{"formula": "reaction W((CH3)3CN)2(N(CH3)2)2* → W((CH3)3CN)2(CH3NCH2)(N(CH3)2)* + H* on Si-terminated tetragonal WSi2(112)", "xc": "harmonic transition-state theory on RPBE//rev-vdW-DF2", "log₁₀ of the forward rate constant kf (s⁻¹) at 200 °C": -5.4, "log₁₀ of the forward rate constant kf (s⁻¹) at 300 °C": -2.1, "log₁₀ of the forward rate constant kf (s⁻¹) at 400 °C": 0.2, "log10 kb (s⁻¹ per site, unit coverages) at 300 °C": -2.8, "log10 of the reactive sticking probability at 300 °C": -25.9}
{"formula": "bixbyite In2O3", "sg": "Ia-3", "case": "interstitial Au, in the growth that favours it most, with chemical potentials relative to the elements of 0 eV for Au", "xc": "r²SCAN with HSE06 band edges", "remark": "a lower state may be missing; the defect may not keep this charge in a larger cell; an unsure finite-size correction; not checked against measurements", "formation energy E_f of the defect with charge +5 for a Fermi level at the top of the valence band [eV]": 0.19}
{"formula": "Al-terminated RuAl(100) with one Ru atom replaced by Al at a depth of 1.3 Å", "xc": "r²SCAN+rVV10 on rescaled rev-vdW-DF2 geometries", "remark": "the same calculation in rev-vdW-DF2 missed its lab check on pure metals", "substitution energy of Al for Ru relative to bulk Al and bulk Ru [eV]": 1.10, "solute segregation energy (zero at the corresponding site 4.3 Å deep, negative where this site is more stable) [eV]": 1.06}
{"formula": "TiSi", "sg": "Pnma", "case": "0.2 at.% excess Ti", "xc": "RPBE + transition-state theory with r²SCAN vibrations", "remark": "the same calculation in r2SCAN missed its lab check on diffusion in compounds; leaves out a mechanism that could be faster; a lower path may exist", "local Arrhenius slope at 300 °C, as an activation energy, of the net-transport (not tracer) diffusivity of Si in the a direction [eV]": 2.74, "log10 D_Si (cm²/s) at 100 °C, ∥ a, net transport, not tracer": -40.0, "log10 D_Si (cm²/s) at 300 °C, ∥ a, net transport, not tracer": -27.0, "log10 D_Si (cm²/s) at 400 °C, ∥ a, net transport, not tracer": -23.4}